Computed values

Crystal; Symmetry; System; Functional; Remark; Result
Ir4MnV3; Cmmm, #65; substitutional Co on the Ir site (site 2 of 2), 1 in 16; PBEsol; doubtful; "density of states within about 0.4 eV of the Fermi energy 0.904 states/eV per atom; spin polarization ratio near the Fermi energy -0.17 %; M_tot per cell 2.216 μB; maximum site-projected spin moment 1.779 μB"
Zn4Pt5Zr; P4/mmm, #123; neutral Zn vacancy (site 1 of 2), 40-atom cell; GAM; -; density of states within about 0.4 eV of the Fermi energy 0.378 states/eV per atom
WTa7C4; Pm, #6; substitutional vanadium on the Ta site (site 5 of 7), 1 in 14; LDA; -; density of states within about 0.4 eV of the Fermi energy 0.347 states/eV per atom
SnAu2Ba2As; P-6m2, #187; -; PBEsol; doubtful; density of states within about 0.4 eV of the Fermi energy 0.462 states/eV per atom
CuNiSr2As2; P-6m2, #187; neutral C at an interstitial site, 24-atom cell; r2SCAN+SOC; doubtful; density of states within about 0.4 eV of the Fermi energy 0.329 states/eV per atom
Y8GeP3Se4; R-3m; -; HISS; -; density of states within about 0.4 eV of the Fermi energy 0.254 states/eV per atom
Ni3Si (trinickel silicide); Pm-3m, #221; substitutional Rh on the Ni site, 1 in 24; HISS+SOC; -; density of states within about 0.4 eV of the Fermi energy 0.421 states/eV per atom
SnNbY; P4/nmm, #129; neutral Sn vacancy, 24-atom cell; LDA; -; density of states within about 0.4 eV of the Fermi energy 0.966 states/eV per atom
ω-tungsten diboride; -; -; HLE17; -; density of states within about 0.4 eV of the Fermi energy 0.273 states/eV per atom
Pt3ZrMg2; P4/mmm, #123; substitutional Sc on the Zr site, 1 in 4; HSE06; -; density of states within about 0.4 eV of the Fermi energy 0.349 states/eV per atom
cubic Mn7CaO12; -; substitutional F on the O site, 4.17% F; PBEsol; not the ground state; "density of states within about 0.4 eV of the Fermi energy 0.394 states/eV per atom; spin polarization ratio near the Fermi energy -12.83 %; M_tot per cell 53.67 μB; maximum site-projected spin moment 3.425 μB"
Cr2W; Fd-3m, #227; substitutional Ti on the Cr site, 1 in 16; BLYP; -; density of states within about 0.4 eV of the Fermi energy 1.265 states/eV per atom
ZrHf2Cu6As6; P-31m, #162; -; r²SCAN; -; "density of states within about 0.4 eV of the Fermi energy 0.171 states/eV per atom; E_mix (ref. Cu2HfAs2 and Cu2ZrAs2, both P-3m1) 0.585 meV/atom"
Ga3Sc9O2; P-3m1, #164; neutral Sc vacancy (14-fold site), 28-atom cell; HSE06; -; density of states within about 0.4 eV of the Fermi energy 0.668 states/eV per atom
Ni4CrZr; F-43m, #216; substitutional Nb on the Zr site, 1 in 4; HISS; not the ground state; "density of states within about 0.4 eV of the Fermi energy 0.390 states/eV per atom; spin polarization ratio near the Fermi energy -9.21 %; M_tot per cell 25.01 μB; maximum site-projected spin moment 3.926 μB"
Ta3InB2; P63/mmc; -; PBEsol; -; density of states within about 0.4 eV of the Fermi energy 0.294 states/eV per atom
AgNiCa2C; P4/mmm, #123; substitutional N on the C site, 1 in 6; r2SCAN+SOC; -; density of states within about 0.4 eV of the Fermi energy 0.380 states/eV per atom
Al9Ag2Ti; P4/mmm, #123; -; PBEsol; -; "density of states within about 0.4 eV of the Fermi energy 0.414 states/eV per atom; VRH shear modulus G 45.19 GPa; modulus of elasticity (Hill average) 117.5 GPa; C11 171.9 GPa; C12 68.19 GPa; C13 57.96 GPa"
TiTaGe; P31m; -; AM05; -; density of states within about 0.4 eV of the Fermi energy 0.793 states/eV per atom
Zr3C2O; C2/m, #12; -; HSEsol; -; density of states within about 0.4 eV of the Fermi energy 0.211 states/eV per atom
Si4C3Ge; Pm; neutral Si-on-Ge antisite, 32-atom cell; r²SCAN; -; density of states within about 0.4 eV of the Fermi energy 0.087 states/eV per atom
SnAlSc6; P4/mmm, #123; -; HSE06; -; density of states within about 0.4 eV of the Fermi energy 1.228 states/eV per atom
V2ZrN; P4/nmm, #129; -; r²SCAN; -; density of states within about 0.4 eV of the Fermi energy 0.795 states/eV per atom
FeAl9Ag2Ti4; Cm, #8; far pair; WC; -; "density of states within about 0.4 eV of the Fermi energy 0.539 states/eV per atom; spin polarization ratio near the Fermi energy -11.71 %; M_tot per cell 3.942 μB; maximum site-projected spin moment 2.221 μB"